Simulation summary

* RbTl2TiCl6 (P-1): r²SCAN+U+rVV10 magnitude of the spin contribution to the titanium magnetic moment in the presence of SOC 0.83 Bohr magnetons, total spin moment M_spin with spin–orbit coupling (SOC) 1.00 μB per formula unit
* Ga4MnS8Zn (C2): r²SCAN total magnetic moment per atom 0.0 μB per atom
* Hf2SbTe2 (P21/m): r²SCAN+rVV10 interband contribution to ε_2 at 3 eV 9.9, interband contribution to ε_2 at 5 eV 8.8
* BeCl4InK (P21/m): r²SCAN+rVV10 theoretical hydrostatic deformation potential of the lowest direct gap (dE/d ln V) 2.10 eV, K 17.3 GPa
* TaPtGa (P63/mmc): r²SCAN spectral extent of optical hyperbolicity 0.00 eV, average interband ε₂ between 800 and 2500 nm 28
* Ga2ScZr2 (P4/mbm): r²SCAN atomic volume 20 Å³ per atom
* Rb2HgCdF6 (Fm-3m): r²SCAN r2SCAN gap without SOC 2.34 eV
* Ga3GeV12 (Pmmm): r²SCAN shortest V–V distance 2.33 Å, V–Ge nearest-neighbor distance 2.64 Å, V–Ga nearest-neighbor distance 2.65 Å
* GdSn3 (Pm-3m): r²SCAN unscreened Drude plasma energy 6.76 eV, lowest plasmon energy 14.37 eV, LSPR quality factor −ε′/ε″ (λ = 633 nm) 0.66, fraction of incident sunlight absorbed by an opaque specimen 24 %, T_lum (film thickness 10 nm) 17 %, average interband ε₂ between 800 and 2500 nm 48
* FeMnRuV (F-43m): r²SCAN plasma frequency 2.49 eV, Fermi velocity v_F (rms) 1.77 ×10⁵ m/s, figure of merit ρ_0λ 16.1 ×10⁻¹⁶ Ω m²
* C13H8CuF3N2Se (C2/m): r²SCAN+rVV10 mean atoms-in-molecules (AIM) charge on N -1.31 e, mean atoms-in-molecules (AIM) charge on H 0.08 e, mean atoms-in-molecules (AIM) charge on Cu 0.56 e, mean atoms-in-molecules (AIM) charge on C 0.28 e, mean atoms-in-molecules (AIM) charge on Se -0.22 e, mean atoms-in-molecules (AIM) charge on F -0.68 e
* AgIn3La (C2/m): r²SCAN C_abs/V of a small sphere in water (400–700 nm) 13 μm²/μm³, C_abs/V of a small sphere in water (700–1350 nm) 3.6 μm²/μm³
* O4PbSiSr (P212121): r²SCAN G-modulus 44.5 GPa, modulus of elasticity 111 GPa, ν 0.24, mass density 6.26 g/cm3, K 71.3 GPa, universal anisotropy 0.06
* AuCuMg4Pd2 (R-3m): r²SCAN plasma frequency 7.77 eV, Fermi velocity v_F (rms) 10.9 ×10⁵ m/s, figure of merit ρ_0λ 9.06 ×10⁻¹⁶ Ω m², lowest Drude plasma frequency 7.70 eV, ħω_p (max) 7.81 eV, best-axis ρλ 9.02 ×10⁻¹⁶ Ω m²
* Ru3Sn6Sr (Cmcm): r²SCAN ⟨V_Bader⟩(Sr) 21.6 Å^3, ⟨V_Bader⟩(Ru) 19.2 Å^3, ⟨V_Bader⟩(Sn) 25.7 Å^3
* Bi2Pd7Te2 (C2/m): r²SCAN Pd 4d orbital occupancy per atom 9.4, palladium 4d band centre (filled states only, Fermi level at zero) -2.81 eV, Bi 6s orbital occupancy per atom 1.8, bismuth 6s band centre (filled states only, Fermi level at zero) -11.10 eV, Bi 6p orbital occupancy per atom 3.0, bismuth 6p band centre (filled states only, Fermi level at zero) -3.69 eV
* C3Ca2Ru2 (P21/c): r²SCAN Ca-3d N(E_F) per eV per Ca atom 0.27, Ru-4d N(E_F) per eV per Ru atom 0.41, C-2p N(E_F) per eV per C atom 0.20
* C11H11N3O2S (P-1): r²SCAN+rVV10 shifted to the HSE06 gap lowest photon energy with direct absorption coefficient α_dir ≥ 1 μm⁻¹ 4.36 eV, theoretical offset of the absorption onset above the band gap 0.12 eV, lowest photon energy with direct absorption coefficient α_dir ≥ 10 μm⁻¹ 4.86 eV, direct absorption coefficient at 589 nm 0.00 per μm, limiting efficiency of a 0.5-micrometre-thick solar cell based on the direct absorption spectrum 0.0 %
* PdRuV (Cmc21): r²SCAN G-modulus 82.2 GPa, modulus of elasticity 220 GPa, ν 0.34, mass density 10.3 g/cm3, K 230 GPa, universal anisotropy 0.11
* C4H6ClLiN2 (Pca21): r²SCAN+rVV10 shifted to the HSE06 gap refractive index n along [100] at λ = 589 nm 1.56, refractive index at 589 nm for light polarized along b 1.68, refractive index at 589 nm for light polarized along c 1.48
* Pt5Zn4Al (P4/mmm): r²SCAN density of states at the Fermi level 0.21 per eV per atom
* Ba2Ce3O8 (C2/m): r²SCAN theoretical energy band gap 2.7 eV
* Dy3S6Sm (P21/m): r²SCAN shifted to the HSE06 gap real part of the refractive index at 589 nm with the electric field 3° off the a axis 2.65, refractive index at 589 nm for light polarized along b 2.69, refractive index at 589 nm approximately along c* 2.69
* Ca2GeSi (Amm2): r²SCAN C_abs/V of a small sphere in water (400–700 nm) 9.4 μm²/μm³, C_abs/V of a small sphere in water (700–1350 nm) 6.7 μm²/μm³